First-principles data

* Hf$_3$ZrO$_8$ (I$\bar{4}$2m), neutral Zr$_\text{Hf}$ (site 2 of 2), 48-atom simulation cell: PBEsol calculated largest E$_g$ near the Fermi energy 4.346 eV, calculated gap between the highest occupied and lowest unoccupied levels 4.346 eV
* Mo4TeSeS6, sheet: LDA (remark: doubtful) VBM depth below vacuum 5.65 eV
* In2S3 (R-3c), (10-11) surface, 8.2 Å film: HSE06@PBE electron affinity χ 5.16 eV
* WTiO$_4$ (I$\bar{4}$m2), (100) surface, 3.9 Å thick layer: PBEsol surface energy per unit area 0.92 J m⁻²
* zinc-blende GaN (F-43m), (110) surface, 11.1 Å film: HSE06@PBE calculated lowest direct band-gap energy E$_{dir}$ 2.842 eV [lab value: bulk GaN (zincblende, F-43m): band gap 3.23 eV (direct, modulated photoreflectance)]
* V2MnCo (P4/mmm), (110) surface, 8.1 Å film: rev-vdW-DF2 D(E) averaged from about 0.2 eV below to about 0.2 eV above E$_F$ 0.947 states/eV per atom, spin polarization around the Fermi energy 22.54 %, largest atomic spin magnetic moment 0.791 μB
* ZrTi$_2$N$_3$ (P$\bar{3}$m1), Nb$_\text{Zr}$, dopant: Nb, 25%: r2SCAN+rVV10 D(E) averaged from about 0.4 eV below to about 0.4 eV above E$_F$ 0.401 states/eV per atom
* PtAg$_2$H$_2$ (C2/m): PBEsol volume 11.4 Å³ per atom
* CrFe3 (Fm-3m): PBE (remark: doubtful) magnetic moment per atom 1.36 Bohr magnetons per atom
* Al$_{14}$GeP$_{12}$As$_3$ (Cm): PBE (remark: doubtful) largest atomic spin magnetic moment 0.030 μB
* β-WSi$_2$, (0001) surface, 8.9 Å thick layer: LDA workfunction 4.42 eV [lab value: WSi2 (I4/mmm): work function 4.62 eV]
* HfVSi$_4$ (Amm2), (010) surface, 8.9 Å thick layer: vdW-DF-C09 (remark: doubtful: it includes the strain energy of another functional's geometry) surface energy per unit area 2.11 J m⁻²
* CdZnAl$_4$O$_8$ (F$\bar{4}$3m): PBEsol formation energy -2.59 eV/atom
* WMoTe$_2$Se$_2$, 2D slab: optB88-vdW calculated band gap E$_g$ 0.00 eV
* thortveitite-type Cd$_2$As$_2$O$_7$: PBEsol calculated lowest direct band-gap energy E$_{dir}$ 1.982 eV
* GeSiO$_4$ (I4$_1$md), (110) surface, 8.6 Å thick layer: PBEsol+D3(BJ) (remark: doubtful: it includes the strain energy of another functional's geometry) surface energy per unit area 1.61 J m⁻²
* HfTiO$_4$ (Pmma), (100) surface, 3.9 Å thick layer: PET-OMat-S+D3(BJ) (machine-learned potential) surface energy per unit area 0.92 J m⁻²
* InAlO$_3$ (C2/m), (100) surface, 18.9 Å thick layer: SevenNet-0+D3(BJ) (machine-learned potential) surface energy per unit area 0.65 J m⁻²
* cubic BAs (F$\bar{4}$3m), (110) surface, 10.2 Å thick layer: PBE electron affinity χ 4.72 eV
* CuPt-ordered InGaAs2 (R3m), (11-20) surface, 8.3 Å film: HSE06 calculated band gap E$_g$ 1.72 eV [lab value: Ga0.5In0.5As (alloy, F-43m): band gap 0.72 eV (polycrystal, 300 K, direct, n = 5e16 to 2.5e18 cm-3, photoconductivity)]
* HfZrO$_4$ (P$\bar{4}$2$_1$m), (001) surface, 12.9 Å thick layer: PBEsol surface energy per unit area 1.77 J m⁻²
* InN (F-43m), (110) surface, 8.9 Å film: HSE06 electron affinity χ 4.75 eV [lab value: InN (P63mc): electron affinity 5.8 eV]
* 2H-MoS$_2$, ε$_{biaxial}$ = +2%, strain plane (0001): GFN1-xTB (tight binding) calculated largest E$_g$ near the Fermi energy 1.447 eV, calculated gap between the highest occupied and lowest unoccupied levels 1.447 eV
* MnFeAuAl (F$\bar{4}$3m), Co$_\text{Au}$, 1 of 8 replaced: PBEsol unit-cell parameter a 5.944 Å, average distance from the impurity site to the 8 nearest atoms 2.447 Å, relative change in mean atomic volume -2.411 %
* Nb3Sb (Pm-3n), Ge substituting for Sb, 1 in 8: PBEsol substitutional energy 0.08 eV
* SiGe$_{15}$ (P3m1), neutral V$_\text{Ge}$ (site 12 of 15), 48-atom simulation cell: PBEsol mean radial shift ⟨Δr⟩ of the defect's first neighbours (negative if inward) -0.444 Å, displacement d$_{max}$ of the most displaced host atom 0.450 Å
* Zn$_2$SSe (R3m), (11$\bar{2}$0) surface, 3.9 Å thick layer: PBE+D3(BJ) VBM depth below vacuum 5.89 eV
* TiWMoNi (F$\bar{4}$3m), (110) surface, 8.7 Å thick layer: SevenNet-0 (machine-learned potential) surface energy per unit area 2.14 J m⁻²
* TaP (I4$_1$md), (110) surface, 4.7 Å thick layer: PBE (remark: doubtful: it includes the strain energy of another functional's geometry) surface energy per unit area 2.00 J m⁻²
* WMoO4 (Cmmm), (010) surface, 3.5 Å film: PBE workfunction 5.53 eV
* Ga$_2$AlInO$_6$ (R3): r²SCAN density 6.231 g cm⁻³, ⟨d$_{NN}$⟩ 1.930 Å, unit-cell parameter a 5.061 Å, unit cell dimension c 13.59 Å, average distance from Al to its 6 nearest neighbors 1.929 Å, average distance from In to its 6 nearest neighbors 2.180 Å
* PbSnO$_2$, 2D slab: PBE electron affinity χ 2.20 eV